DFT results

[PBEsol] Y6WO12 (space group R-3), external pressure of 4 GPa: onset energy of strong light absorption (abs. coeff. 10/μm) = 3.638 eV, power reflection coefficient at 589 nm = 16.05 %, index of refraction n for 589 nm light = 2.337, optical constant k at λ = 589 nm = 0.000, index of refraction n for 193 nm light = 2.513, optical constant k at λ = 193 nm = 0.753